Computed values

## Si3GeSn2 (Imm2)
MACE-MPA-0 (machine-learned potential) results
arithmetic mean of the Voigt and Reuss shear moduli: 29.16 GPa
VRH Young's modulus: 76.68 GPa
Poisson's ratio from the Hill-averaged bulk and shear moduli: 0.315
empirical Vickers hardness estimate: 4.404 GPa
polycrystalline longitudinal elastic wave velocity v$_{l}$: 5.015 km s⁻¹
speed of sound (shear waves, polycrystal): 2.608 km s⁻¹

## ordered W$_{0.5}$Mo$_{0.5}$SeTe (P$\bar{6}$m2)
rVV10 results
arithmetic mean of the Voigt and Reuss shear moduli: 30.04 GPa
VRH Young's modulus: 73.91 GPa
C$_{11}$: 143.0 GPa
C$_{12}$: 34.03 GPa
C$_{13}$: 14.15 GPa

## face-centered cubic palladium
MACE-MPA-0 (machine-learned potential) results
arithmetic mean of the Voigt and Reuss shear moduli: 46.28 GPa
VRH Young's modulus: 125.1 GPa
C$_{11}$: 170.7 GPa
C$_{12}$: 125.5 GPa
C$_{44}$: 74.48 GPa
experiment: shear modulus = 43 GPa (polycrystal, coarse-grained, fully dense), Young's modulus = 124 GPa (in tension), C11 = 222.13 GPa (single crystal, 293 K, ultrasonic), C12 = 176 GPa (cubic, single crystal, 298 K, adiabatic), C44 = 71.73 GPa (cubic, single crystal, 300 K)

## GaAl3In2N6 (P3m1)
PET-MAD-S 1.6 (machine-learned potential) results
arithmetic mean of the Voigt and Reuss shear moduli: 90.02 GPa
VRH Young's modulus: 231.3 GPa
C$_{11}$: 306.7 GPa
C$_{12}$: 119.9 GPa
C$_{13}$: 101.3 GPa
C$_{33}$: 355.4 GPa